crystal; space group; system; method; result
basic mercuric sulfate (Hg3O2(SO4)); R3m, No. 160; -; r2SCAN+rVV10; net moment 0.0 μB per atom
AgIn3As2Se2; P-4m2; -; r2SCAN+rVV10; net moment 0.0 μB per atom
GaAlF4; P4/mmm, No. 123; -; r2SCAN+rVV10; "density 3.63 g/cm³; energy above competing phases 181 meV/atom; cohesive energy 4.80 eV/atom"
V2RuSi; F-43m, No. 216; -; DFT-r2SCAN; volume 13 Å³ per atom
TiNb2MoN4; P-6m2, No. 187; -; DFT (LDA); energy of formation -1.4 eV per atom
NaPdH; P-6m2; -; DFT-r2SCAN; volume 13 Å³ per atom
β-lithium phosphate; -; temperature: 300; Boltzmann equation in r2SCAN; "mean lattice thermal conductivity in r2SCAN at 300 K 16.46 W/(m K); lattice thermal conductivity in its worst direction at 300 K by the Boltzmann equation in r2SCAN 12.61 W/(m K); ratio of the best direction's lattice thermal conductivity to the worst's at 300 K by the Boltzmann equation in r2SCAN 1.57; mean width of the phonons, as a share of their frequency, in r2SCAN at 300 K 1.1 %; share of the lattice thermal conductivity that is tunnelling between modes at 300 K by the Boltzmann equation in r2SCAN 3 %"
Li2PtAu; I4/mmm, No. 139; -; DFT-r2SCAN; resistivity at 300 K 4 μΩ cm